NiAl (space group Pm-3m), in hydrostatic tension; r2SCAN (remark: not checked against measurements; in r2SCAN an instability sets in before the peak); first-peak true stress of the perfect crystal under hydrostatic tensile loading: 29.4 GPa; mean linear engineering strain at peak stress: 16 %; ideal-strength-to-triaxial-modulus ratio σ_id/(3B): 0.055